According to SevenNet-0 (machine-learned potential), a neutral Zn-on-S antisite defect (Zn_{S}) in Zn2SSe in No. 115 (32-atom cell, from the pure elements) has a defect formation energy of 3.24 eV. At the SevenNet-0 (machine-learned potential) level, a neutral Se-site vacancy (V_{Se}) (next to 3 Hf) in Hf3SnSe8 in No. 164 (36-atom cell, from the pure elements) (remark: doubtful: it includes the strain energy of another functional's geometry) shows a defect formation energy of 2.28 eV. At the MACE-MPA-0 (machine-learned potential) level, a neutral Be vacancy in Be4Se3S in P-43m (64-atom cell, from the pure elements) shows a defect formation energy of 2.54 eV. At the PET-OMat-S (machine-learned potential) level, a neutral native I interstitial (I_{i}) in CsCl-type CsI in No. 221 (32-atom cell, Cs-rich) shows a defect formation energy of 4.10 eV. According to PET-OMat-S+D3(BJ) (machine-learned potential), a neutral S interstitial in SnPtS4 in P2/m (24-atom cell, from the pure elements) has a defect formation energy of 1.93 eV. According to MACE-MPA-0 (machine-learned potential), a neutral Cr-on-P antisite (next to 1 Nb, 8 P and 5 W) in NbW2CrP2 in P4mm (24-atom cell, from the pure elements) has a defect formation energy of 1.79 eV. At the PBE+D3 level, a neutral Ga-on-Al antisite defect (Ga_{Al}) in GaAlO3 in No. 161 (40-atom cell, from the pure elements) (remark: doubtful: it includes the strain energy of another functional's geometry) shows a defect formation energy of 3.29 eV. At the DFT (LDA) level, a neutral Te-on-Se antisite defect (Te_{Se}) (site 1 of 4) in TaW3Se4Te4 in No. 156 (36-atom cell, from the pure elements) (remark: doubtful: it includes the strain energy of another functional's geometry) shows a defect formation energy of 0.48 eV.